Calculated properties

Y2MnGa3 (P63/mmc) was studied in r2SCAN + spin-orbit coupling, where its orbital contribution to the Mn magnetic moment with spins oriented along the c axis equals 0.004 μ_B and its mL(Mn) with spins along the a direction equals 0.011 μ_B.
Within r2SCAN + spin-orbit coupling, hexagonal MoAt3 (P6_3/mcm) is found to have a m_orb(Mo) for M ∥ [210] of 0.170 μ_B.
orthorhombic Ti2FeB2 (Cmmm) was studied in r2SCAN + spin-orbit coupling, where its orbital contribution to the Fe magnetic moment with spins oriented along the c axis equals 0.024 μ_B and its mL(Fe) with spins along the a direction equals 0.026 μ_B.
1T-CrSe2 was studied in r2SCAN + spin-orbit coupling, where its orbital contribution to the Cr magnetic moment with spins oriented along the c axis equals -0.013 μ_B, its orbital contribution to the Se magnetic moment with spins oriented along the c axis equals 0.005 μ_B, its mL(Cr) with spins along the a direction equals -0.009 μ_B and its mL(Se) with spins along the a direction equals 0.007 μ_B.
Within r2SCAN + spin-orbit coupling, tetragonal MgV2Pd9 (P4/mmm) is found to have an orbital contribution to the V magnetic moment with spins oriented along the c axis of 0.004 μ_B and a mL(V) with spins along the a direction of 0.011 μ_B.
LaCo2Ge (P63/mmc) was studied in r2SCAN + spin-orbit coupling, where its orbital contribution to the La magnetic moment with spins oriented along the c axis equals -0.007 μ_B and its mL(La) with spins along the a direction equals -0.020 μ_B.
Sr2MnZrO6 (Fm-3m) was studied in r2SCAN + spin-orbit coupling, where its orbital contribution to the Mn magnetic moment with spins oriented along the c axis equals -0.016 μ_B and its mL(Mn) with spins along the a direction equals -0.016 μ_B.
Within r2SCAN + spin-orbit coupling, tetragonal FeNi2CuN (P4/mmm) is found to have a mL(Fe) with spins along the a direction of 0.027 μ_B.
Within r2SCAN + spin-orbit coupling, tetragonal CrFe6Ge (P4/mmm) is found to have an orbital contribution to the Cr magnetic moment with spins oriented along the c axis of -0.014 μ_B and a mL(Cr) with spins along the a direction of -0.012 μ_B.
Within r2SCAN + spin-orbit coupling, ScNiPt2 (P4/mmm) is found to have an orbital contribution to the Ni magnetic moment with spins oriented along the c axis of 0.029 μ_B, an orbital contribution to the Pt magnetic moment with spins oriented along the c axis of 0.030 μ_B and a mL(Ni) with spins along the a direction of 0.010 μ_B.
hodgkinsonite (Zn2MnSiO4(OH)2) was studied in r2SCAN + spin-orbit coupling, where its Mn orbital moment for magnetization along the b axis equals 0.002 μ_B and its orbital moment per Mn atom for M ∥ [1 0 0.55] equals 0.002 μ_B.
Within r2SCAN + spin-orbit coupling, rhombohedral Cr2Se3 (R-3c) is found to have an orbital contribution to the Cr magnetic moment with spins oriented along the c axis of -0.003 μ_B, an orbital contribution to the Se magnetic moment with spins oriented along the c axis of 0.008 μ_B, a mL(Cr) with spins along the a direction of -0.001 μ_B and a mL(Se) with spins along the a direction of 0.007 μ_B.
tetragonal ScMn4Al8 (I4/mmm) was studied in r2SCAN + spin-orbit coupling, where its orbital contribution to the Mn magnetic moment with spins oriented along the c axis equals 0.020 μ_B and its mL(Mn) with spins along the a direction equals 0.015 μ_B.
Within r2SCAN + spin-orbit coupling, CaMnSi (P4/nmm) is found to have an orbital contribution to the Mn magnetic moment with spins oriented along the c axis of 0.009 μ_B and a mL(Mn) with spins along the a direction of 0.010 μ_B.
Within r2SCAN + spin-orbit coupling, tetragonal CrMn2Co (P4/mmm) is found to have an orbital contribution to the Cr magnetic moment with spins oriented along the c axis of -0.012 μ_B, an orbital contribution to the Mn magnetic moment with spins oriented along the c axis of 0.010 μ_B, a mL(Cr) with spins along the a direction of -0.013 μ_B and a mL(Mn) with spins along the a direction of 0.010 μ_B.
Within r2SCAN + spin-orbit coupling, tetragonal MnNi2Cu (P4/mmm) is found to have an orbital contribution to the Mn magnetic moment with spins oriented along the c axis of 0.016 μ_B and a mL(Mn) with spins along the a direction of 0.013 μ_B.
Within r2SCAN + spin-orbit coupling, trigonal CrFeGe (P-3m1) is found to have an orbital contribution to the Fe magnetic moment with spins oriented along the c axis of 0.026 μ_B and a mL(Fe) with spins along the a direction of 0.037 μ_B.
Within r2SCAN + spin-orbit coupling, hexagonal MoFeP2 (P6_3/mmc) is found to have an orbital contribution to the Fe magnetic moment with spins oriented along the c axis of 0.035 μ_B and a mL(Fe) with spins along the a direction of 0.034 μ_B.
NbMn4Ni15 (P4/mmm) was studied in r2SCAN + spin-orbit coupling, where its orbital contribution to the Nb magnetic moment with spins oriented along the c axis equals 0.001 μ_B and its mL(Nb) with spins along the a direction equals 0.002 μ_B.
orthorhombic MnPS (Pmn2_1) was studied in r2SCAN + spin-orbit coupling, where its orbital contribution to the Mn magnetic moment with spins oriented along the c axis equals 0.007 μ_B and its mL(Mn) with spins along the a direction equals 0.006 μ_B.
Within r2SCAN + spin-orbit coupling, CrRh4Pt4 (I4/mmm) is found to have an orbital contribution to the Rh magnetic moment with spins oriented along the c axis of 0.038 μ_B, an orbital contribution to the Pt magnetic moment with spins oriented along the c axis of 0.049 μ_B, a mL(Rh) with spins along the a direction of 0.047 μ_B and a mL(Pt) with spins along the a direction of 0.039 μ_B.
tetragonal CsGdTe4 (P4/nbm) was studied in r2SCAN + spin-orbit coupling, where its m_orb(Te) for M ∥ [110] equals 0.001 μ_B and its m_orb(Te) for M ∥ [1 −1 0] equals 0.004 μ_B.
tetragonal CoCrS2 (P-4m2) was studied in r2SCAN + spin-orbit coupling, where its orbital contribution to the Co magnetic moment with spins oriented along the c axis equals 0.067 μ_B, its orbital contribution to the Cr magnetic moment with spins oriented along the c axis equals 0.008 μ_B, its orbital contribution to the S magnetic moment with spins oriented along the c axis equals 0.003 μ_B, its mL(Cr) with spins along the a direction equals -0.006 μ_B and its mL(S) with spins along the a direction equals 0.002 μ_B.
trigonal TlCrRuO6 (P312) was studied in r2SCAN + spin-orbit coupling, where its orbital moment per Cr atom for M ∥ [0 −0.12 1] equals -0.027 μ_B, its orbital moment per Ru atom for M ∥ [0 −0.12 1] equals -0.018 μ_B, its orbital moment per O atom for M ∥ [0 −0.12 1] equals 0.004 μ_B, its orbital moment per Cr atom for M ∥ [0 1 0.14] equals -0.019 μ_B, its orbital moment per Ru atom for M ∥ [0 1 0.14] equals -0.010 μ_B and its orbital moment per O atom for M ∥ [0 1 0.14] equals 0.004 μ_B.
tetragonal Ti2TaPd9 (P4/mmm) was studied in r2SCAN + spin-orbit coupling, where its mL(Ti) with spins along the a direction equals 0.005 μ_B and its mL(Ta) with spins along the a direction equals -0.044 μ_B.
monoclinic La2Cr2Si2N (C2/m) was studied in r2SCAN + spin-orbit coupling, where its orbital moment per Cr atom for M ∥ [−0.05 0 1] equals -0.023 μ_B and its Cr orbital moment for magnetization along the b axis equals -0.025 μ_B.
Within r2SCAN + spin-orbit coupling, tetragonal MnPdAuZn (I-4m2) is found to have an orbital contribution to the Mn magnetic moment with spins oriented along the c axis of 0.014 μ_B, an orbital contribution to the Pd magnetic moment with spins oriented along the c axis of 0.018 μ_B, a mL(Mn) with spins along the a direction of 0.006 μ_B and a mL(Pd) with spins along the a direction of 0.011 μ_B.
tetragonal Ti5VAu2 (P-4m2) was studied in r2SCAN + spin-orbit coupling, where its Au orbital moment for magnetization along the b axis equals 0.008 μ_B.
Within r2SCAN + spin-orbit coupling, KSrMnBr5 (C2/c) is found to have an orbital moment per Mn atom for M ∥ [1 0 0.34] of 0.014 μ_B and a Mn orbital moment for magnetization along the b axis of 0.012 μ_B.
tetragonal NbNi14Sn (P4/mmm) was studied in r2SCAN + spin-orbit coupling, where its mL(Nb) with spins along the a direction equals -0.005 μ_B.
tetragonal V4CrRu5 (P4/mmm) was studied in r2SCAN + spin-orbit coupling, where its orbital contribution to the Cr magnetic moment with spins oriented along the c axis equals -0.010 μ_B and its mL(Cr) with spins along the a direction equals -0.001 μ_B.
tetragonal Sc5Mg2Co2Pd (P4/mbm) was studied in r2SCAN + spin-orbit coupling, where its orbital contribution to the Co magnetic moment with spins oriented along the c axis equals 0.026 μ_B.